Calculated properties

compound & space group & method & bulk modulus [GPa] \\
\hline
ordered Sn$_{0.5}$Si$_{0.5}$O$_2$ & #30 & HSE06 & 182 \\